Simulation summary

Au4Zr (I4/m), (001) plane strained biaxially by +2%, remaining dimensions unchanged
functional: PBEsol
D(E) averaged from about 0.2 eV below to about 0.2 eV above EF: 0.380 states/eV per atom
E(ε) − E(0): 14.45 meV per atom
half-trace of the in-plane stress tensor (compression negative): 6.254 GPa

CdNa2Br4 (Cmmm), -0.75% uniaxial deformation along [001]
functional: HSE06
calculated min. direct gap: 4.389 eV
median ħω of optical transitions: 9.508 eV
E(ε) − E(0): 0.209 meV per atom
applied uniaxial stress (σ > 0 for tension): -0.241 GPa

PtNi3Ta8 (Ibam)
functional: EAM (force field)
modulus of rigidity (Hill average): 54.32 GPa
Young's modulus (Voigt–Reuss–Hill average): 147.3 GPa
highest Γ-point phonon frequency of the simulation cell: 283.9 cm^-1
total energy with respect to the P422-ordered phase: -0.253 meV per atom
Hill-averaged Poisson ratio: 0.356
polycrystalline P-wave velocity: 3.926 km/s

ZrHfAg2Y2S8 (C2/m)
functional: SCAN
calculated min. direct gap: 0.973 eV

Pb2STe (C2/m)
functional: HSE06
calculated electronic band gap: 1.0 eV

GeO2 (C2/m)
functional: HSE06
remark: doubtful
directionally averaged hole effective mass (harmonic mean): 3.467 m₀

Ag5CuAs2S8 (C2)
functional: HSE06
volume: 22 Å3/atom

V2TiHfGe2 (Cmcm)
functional: PET-OMAD-S (machine-learned potential)
bulk modulus: 152 GPa